{"compound": "a-Ta2O5 with a surface OH coverage of 4.7 per nm²", "system": "reaction MoCl5 → MoCl4* + Cl* at a full inhibitor layer of aniline (bound by aniline + OH* → C6H6N* + H2O; 3.9 per nm²), 1.27 nm² supercell, gas pressure 10 Pa", "method": "transition-state theory on r2SCAN+rVV10", "remark": "not checked against measurements; from a constrained structure, not a true saddle; its electronic state is in doubt; one patch of a glass that a learned potential made; the adsorbed precursor is ionized, so this holds only at about one per cell; the constraint may raise the top; the slab has a lower form; with estimated vibrations", "log₁₀ of the Arrhenius prefactor for the surface reaction starting from the adsorbed state, in s⁻¹, at 400 °C": 13.0, "log10 of the rate constant from the adsorbed state in s⁻¹ at 400 °C": -3.3}
{"compound": "amorphous SiO2 with 4.1 OH per nm²", "system": "reaction O-H* + HfCl4 → O-HfCl3* + HCl at a full inhibitor layer of 1,2,4-triazole (bound by triazole + OH* → C2H2N3* + H2O; 3.4 per nm²), 1.45 nm² cell, gas at 10 Pa", "method": "transition-state theory on r2SCAN+rVV10", "remark": "not checked against measurements; one patch of a glass that a learned potential made; the slab has a lower form; with estimated vibrations", "log₁₀ of the Arrhenius prefactor for the surface reaction starting from the adsorbed state, in s⁻¹, at 250 °C": 13.1, "log10 of the rate constant from the adsorbed state in s⁻¹ at 250 °C": -10.1}
{"compound": "a-HfO2 with a surface OH coverage of 6.7 per nm²", "system": "reaction O-H* + Hf(MeCp)2Me2 → O-Hf(MeCp)Me2* + MeCpH (Hf(MeCp)2Me2 = dimethylbis(methylcyclopentadienyl)hafnium) at a full inhibitor layer of butanethiol (bound by BuSH + OH* → C4H9S* + H2O; 3.3 per nm²), 1.19 nm² supercell, gas pressure 10 Pa", "method": "transition-state theory on r2SCAN+rVV10", "remark": "not checked against measurements; a higher saddle may lie on the way; a surface atom is drawn up, over an unknown barrier; an unconfirmed saddle; one patch of a glass that a learned potential made; with estimated vibrations", "log₁₀ of the Arrhenius prefactor for the surface reaction starting from the adsorbed state, in s⁻¹, at 250 °C": 11.9, "log10 of the rate constant from the adsorbed state in s⁻¹ at 250 °C": -16.8}
{"compound": "clean Mo(110) surface", "system": "reaction SiH2(NEt2)2 → C8H21N2Si* + H* (by C-H scission; SiH2(NEt2)2 = bis(diethylamino)silane) at a full inhibitor layer of (dimethylamino)trimethylsilane (bound by SiMe3(NMe2) → SiC5H14N* + ½ H2; 2.0 per nm²), 1.54 nm² supercell, gas pressure 10 Pa", "method": "transition-state theory on r2SCAN+rVV10", "remark": "not checked against measurements; the inhibitors move aside, over an unknown barrier; with estimated vibrations", "log₁₀ of the Arrhenius prefactor for the surface reaction starting from the adsorbed state, in s⁻¹, at 250 °C": 11.7, "log10 of the rate constant from the adsorbed state in s⁻¹ at 250 °C": 2.5}
{"compound": "amorphous Al2O3 with 7.2 OH per nm²", "system": "reaction O-H* + MoOCl4 → O-MoOCl3* + HCl at a full inhibitor layer of (dimethylamino)trimethylsilane (bound by SiMe3(NMe2) + H* → SiC3H9* + C2H7N; 2.7 per nm²), less one molecule per cell,, 1.11 nm² cell, gas at 10 Pa", "method": "transition-state theory on r2SCAN+rVV10", "remark": "not checked against measurements; one patch of a glass that a learned potential made; the slab has a lower form; with estimated vibrations", "log₁₀ of the Arrhenius prefactor for the surface reaction starting from the adsorbed state, in s⁻¹, at 400 °C": 12.2, "log10 of the rate constant from the adsorbed state in s⁻¹ at 400 °C": 12.3, "common logarithm of the rate coefficient for the reverse process (per second) at 400 °C": 7.3, "base-10 logarithm of the reactive sticking coefficient, 400 °C": -0.1}
{"compound": "Si0.5Ge0.5(100)-(2×1) with the dangling bond of each dimer atom saturated by one H", "system": "reaction Si-H* + SiMe3(NMe2) → Si-SiMe3* + HNMe2 (SiMe3(NMe2) = (dimethylamino)trimethylsilane), 1.22 nm² supercell, gas pressure 10 Pa", "method": "transition-state theory on r2SCAN+rVV10", "remark": "this method missed its lab check on sticking probabilities; one random arrangement of the alloy; with estimated vibrations", "log₁₀ of the Arrhenius prefactor for the surface reaction starting from the adsorbed state, in s⁻¹, at 250 °C": 11.0, "log10 of the rate constant from the adsorbed state in s⁻¹ at 250 °C": -1.8}
{"compound": "clean W(110) surface", "system": "reaction HfCp(NMe2)3 → C11H22HfN3* + H* (by C-H scission; HfCp(NMe2)3 = (cyclopentadienyl)tris(dimethylamido)hafnium) at a full inhibitor layer of CF3COOH (bound by CF3COOH → C2OF3* + O* + ½ H2; 3.4 per nm²), 1.48 nm² supercell, gas pressure 10 Pa", "method": "transition-state theory on r2SCAN+rVV10", "remark": "not checked against measurements; the adsorbed precursor is ionized, so this holds only at about one per cell; with estimated vibrations", "log₁₀ of the Arrhenius prefactor for the surface reaction starting from the adsorbed state, in s⁻¹, at 250 °C": 8.2, "log10 of the rate constant from the adsorbed state in s⁻¹ at 250 °C": 11.0}
{"compound": "bare Ru(0001)", "system": "reaction [CH3S]* + Hf(NMe2)4 → NMe2* + [CH3S]Hf(NMe2)3 (Hf(NMe2)4 = tetrakis(dimethylamido)hafnium) at a full inhibitor layer of methanethiol (bound by MeSH → CH3S* + ½ H2; 6.3 per nm²), 1.57 nm² cell, gas at 10 Pa", "method": "transition-state theory on r2SCAN+rVV10", "remark": "not checked against measurements; with estimated vibrations", "log₁₀ of the Arrhenius prefactor for the surface reaction starting from the adsorbed state, in s⁻¹, at 250 °C": 8.6, "log10 of the rate constant from the adsorbed state in s⁻¹ at 250 °C": -10.7}
{"compound": "amorphous Si3N4 with 4.3 NH2 and 4.3 NH per nm²", "system": "reaction N-H* + HfCl4 → N-HfCl3* + HCl at a full inhibitor layer of 1,2-ethanedithiol (bound by ethanedithiol + NH2* → C2H5S2* + NH3; 3.4 per nm²), less one molecule per cell,, 1.16 nm² cell, gas at 10 Pa", "method": "transition-state theory on r2SCAN+rVV10", "remark": "not checked against measurements; a lower path may exist; an unconfirmed saddle; its edge-sharing tetrahedra may be unusually reactive; one patch of a glass that a learned potential made; the reference layer relaxed to a lower form; the slab has a lower form; with estimated vibrations", "log₁₀ of the Arrhenius prefactor for the surface reaction starting from the adsorbed state, in s⁻¹, at 250 °C": 11.7, "log10 of the rate constant from the adsorbed state in s⁻¹ at 250 °C": -3.2}
{"compound": "clean Cu(111) surface", "system": "reaction CF3C2H4SH → C3H4F3S* + H* (by C-H scission), 0.88 nm² supercell, gas pressure 10 Pa", "method": "transition-state theory on r2SCAN+rVV10", "remark": "this method missed its lab check on sticking probabilities; with estimated vibrations", "log₁₀ of the Arrhenius prefactor for the surface reaction starting from the adsorbed state, in s⁻¹, at 250 °C": 13.0, "log10 of the rate constant from the adsorbed state in s⁻¹ at 250 °C": 0.8}
{"compound": "TiN (100), bare", "system": "reaction RuO4 → RuO3* + O* at a full inhibitor layer of HCOOH (bound by HCOOH → CHO2* + ½ H2; 5.6 per nm²), 1.78 nm² supercell, gas pressure 10 Pa", "method": "transition-state theory on r2SCAN+rVV10", "remark": "not checked against measurements; its electronic state is in doubt; the adsorbed precursor is ionized, so this holds only at about one per cell; with estimated vibrations", "log₁₀ of the Arrhenius prefactor for the surface reaction starting from the adsorbed state, in s⁻¹, at 250 °C": 10.8, "log10 of the rate constant from the adsorbed state in s⁻¹ at 250 °C": 4.8}
{"compound": "a-TiO2 with a surface OH coverage of 4.1 per nm²", "system": "reaction HfCl4 → HfCl3* + Cl*, 1.46 nm² supercell, gas pressure 10 Pa", "method": "transition-state theory on r2SCAN+rVV10", "remark": "this method missed its lab check on sticking probabilities; one patch of a glass that a learned potential made", "log₁₀ of the Arrhenius prefactor for the surface reaction starting from the adsorbed state, in s⁻¹, at 250 °C": 12.2, "log10 of the rate constant from the adsorbed state in s⁻¹ at 250 °C": 6.8}
{"compound": "amorphous WO3 surface bearing 4.1 OH groups per square nanometer, a model of the native oxide on W metal", "system": "reaction H2 → H* + H*, 1.46 nm² supercell, gas pressure 10 Pa", "method": "transition-state theory on r2SCAN+rVV10", "remark": "this method missed its lab check on barriers; one patch of a glass that a learned potential made; with estimated vibrations", "log₁₀ of the Arrhenius prefactor for the surface reaction starting from the adsorbed state, in s⁻¹, at 250 °C": 12.3, "log10 of the rate constant from the adsorbed state in s⁻¹ at 250 °C": -4.2}
{"compound": "clean Co(0001) surface", "system": "reaction Ru(EtCp)2 → Ru(EtCp)* + EtCp* (Ru(EtCp)2 = bis(ethylcyclopentadienyl)ruthenium) at a full inhibitor layer of butanal (bound by butanal → C4H7O* + ½ H2; 6.1 per nm²), 1.47 nm² supercell, gas pressure 10 Pa", "method": "transition-state theory on r2SCAN+rVV10", "remark": "not checked against measurements; a structure isn't fully relaxed; a surface atom is drawn up, over an unknown barrier; from a constrained structure, not a true saddle; the top may be a constrained point on the way into the layer; with estimated vibrations", "log₁₀ of the Arrhenius prefactor for the surface reaction starting from the adsorbed state, in s⁻¹, at 250 °C": 13.1, "log10 of the rate constant from the adsorbed state in s⁻¹ at 250 °C": -35.0}